Calculated properties

## bare Ru(0001) surface, tricarbonyl(trimethylenemethane)ruthenium adsorbed on a full inhibitor layer of acetylacetone (enol) (bound by Hacac → C5H7O2* + ½ H2; 2.5 per nm²), less one molecule per cell,, A = 1.57 nm² per cell
r2SCAN+rVV10 results
remark: not checked against measurements; it binds more strongly between the inhibitors
adsorption energy of the intact molecule, negative when bound: -0.80 eV

## amorphous SiO2 with 4.1 OH/nm², bis(2,4-dimethylpentadienyl)ruthenium adsorbed on a full inhibitor layer of (dimethylamino)trimethylsilane (bound by SiMe3(NMe2) + H* → SiC3H9* + C2H7N; 2.8 per nm²), less one molecule per cell,, A = 1.45 nm² per cell
ωB97M-V//r2SCAN+rVV10 results
remark: not checked against measurements; one patch of a glass that a learned potential made; the slab has a lower form
adsorption energy of the intact molecule, negative when bound: -0.85 eV

## bare Cu(111) surface, FC6H4NH2 adsorbed, A = 0.88 nm² per cell
r2SCAN+rVV10 results
adsorption energy of the intact molecule, negative when bound: -1.18 eV

## bare Co(0001), (benzene)(1,3-cyclohexadiene)ruthenium adsorbed, 0.84 nm² cell
optB88-vdW//r2SCAN+rVV10 results
remark: not checked against measurements; crowded by its periodic images; the adsorbed molecule has a nearly broken bond
adsorption energy of the intact molecule, negative when bound: -1.90 eV

## amorphous HfO2 with 6.7 OH/nm², (cyclopentadienyl)tris(dimethylamido)hafnium adsorbed on a full inhibitor layer of isopropanol (bound by iPrOH + OH* → C3H7O* + H2O; 5.0 per nm²), A = 1.19 nm² per cell
ωB97M-V//r2SCAN+rVV10 results
remark: not checked against measurements; one patch of a glass that a learned potential made
adsorption energy of the intact molecule, negative when bound: -0.89 eV

## Si(100)-(2×1) with H-Si-Si-H surface dimers (one H per dimer atom), dicarbonyl(cyclopentadienyl)(ethyl)ruthenium adsorbed, A = 1.18 nm² per cell
rev-vdW-DF2//r2SCAN+rVV10 results
remark: not checked against measurements
adsorption energy of the intact molecule, negative when bound: -0.48 eV

## bare Pt(111) surface, butanethiol adsorbed, A = 1.07 nm² per cell
rev-vdW-DF2//r2SCAN+rVV10 results
remark: this method missed its lab check on desorption; its electronic state is in doubt
adsorption energy of the intact molecule, negative when bound: -1.67 eV

## bare Mo(110) surface, tetrakis(dimethylamido)hafnium adsorbed on a full inhibitor layer of butanethiol (bound by BuSH → C4H9S* + ½ H2; 5.9 per nm²), A = 1.54 nm² per cell
r2SCAN+rVV10 results
remark: not checked against measurements
adsorption energy of the intact molecule, negative when bound: -0.62 eV

## clean TiN(100), MoCl5 adsorbed on a full inhibitor layer of 1,2,4-triazole (bound by triazole → C2H2N3* + ½ H2; 5.6 per nm²), A = 1.78 nm² per cell
optB88-vdW//r2SCAN+rVV10 results
remark: not checked against measurements; its electronic state is in doubt
adsorption energy of the intact molecule, negative when bound: -1.44 eV

## amorphous Al2O3 with 7.2 OH per nm², Mo(CO)6 adsorbed on a full inhibitor layer of (dimethylamino)trimethylsilane (bound by SiMe3(NMe2) + H* → SiC3H9* + C2H7N; 2.7 per nm²), less one molecule per cell,, 1.11 nm² cell
HSE06-D3(BJ)//r2SCAN+rVV10 results
remark: not checked against measurements; one patch of a glass that a learned potential made; the slab has a lower form
adsorption energy of the intact molecule, negative when bound: -0.75 eV

## a-Si2N2O surface with 1.7 NH2 nm⁻², 3.4 OH nm⁻² and 3.4 NH nm⁻², methylsilane adsorbed, A = 1.18 nm² per cell
HSE06-D3(BJ)//r2SCAN+rVV10 results
remark: not checked against measurements; one patch of a glass that a learned potential made; the slab has a lower form
adsorption energy of the intact molecule, negative when bound: -0.48 eV

## a-Si3N4 surface bearing 4.3 NH2 groups and 4.3 NH groups per nm², (2,4-dimethylpentadienyl)(ethylcyclopentadienyl)ruthenium adsorbed on a full inhibitor layer of butanal (bound by butanal → C4H8O*; 0.9 per nm²), A = 1.16 nm² per cell
optB88-vdW//r2SCAN+rVV10 results
remark: not checked against measurements; crowded by its periodic images; one patch of a glass that a learned potential made; the slab has a lower form
adsorption energy of the intact molecule, negative when bound: -1.29 eV

## bare W(110) surface, Hf(NO3)4 adsorbed on a full inhibitor layer of acetylacetone (enol) (bound by Hacac → C5H7O2* + ½ H2; 2.7 per nm²), A = 1.48 nm² per cell
rev-vdW-DF2//r2SCAN+rVV10 results
remark: not checked against measurements
adsorption energy of the intact molecule, negative when bound: -0.73 eV

## amorphous TiO2 with 4.1 OH/nm², tetrakis(dimethylamido)hafnium adsorbed on a full inhibitor layer of acetylacetone (enol) (bound by Hacac + OH* → C5H7O2* + H2O; 2.0 per nm²), less one molecule per cell,, A = 1.46 nm² per cell
optB88-vdW//r2SCAN+rVV10 results
remark: not checked against measurements; one patch of a glass that a learned potential made
adsorption energy of the intact molecule, negative when bound: -1.91 eV

## wz-CoO(0001) with 5.7 bridging OH nm⁻², as a model of the native oxide on cobalt, bis(ethylcyclopentadienyl)ruthenium adsorbed on a full inhibitor layer of aniline (bound by aniline + OH* → C6H6N* + H2O; 3.6 per nm²), less one molecule per cell,, A = 1.40 nm² per cell
r2SCAN+rVV10 results
remark: not checked against measurements; includes a rearrangement of the surface; the reference layer relaxed to a lower form
adsorption energy of the intact molecule, negative when bound: -1.09 eV

## clean TiC(100), MoCl5 adsorbed, A = 1.21 nm² per cell
RPBE//r2SCAN+rVV10 results
remark: not checked against measurements
adsorption energy of the intact molecule, negative when bound: -2.07 eV

## Cu2O(100) with 5.6 bridging OH per 100 Å² (model for the native oxide on copper), tetrakis(ethylmethylamido)hafnium adsorbed, A = 1.43 nm² per cell
HSE06-D3(BJ)//r2SCAN+rVV10 results
remark: not checked against measurements
adsorption energy of the intact molecule, negative when bound: -1.60 eV

## clean C54-TiSi2(001) surface, MoO2Cl2 adsorbed on a full inhibitor layer of acetic acid (bound by AcOH → C2H3O2* + H*; 3.2 per nm²), A = 1.57 nm² per cell
r2SCAN+rVV10 results
remark: not checked against measurements; the slab has a lower form
adsorption energy of the intact molecule, negative when bound: -2.15 eV